Calculated properties

rhombohedral CaSn8 [R-3m, no. 166] by r²SCAN -> incompressibility 42 GPa
monoclinic Cr2Mn3H5 [C2/m, no. 12] by r²SCAN -> incompressibility 125 GPa
tetragonal Ti2ReO6 [P4_2/mnm, no. 136] by r²SCAN -> incompressibility 253 GPa
Ag2TaXeF11 [Cm] by r2SCAN+rVV10 -> incompressibility 39 GPa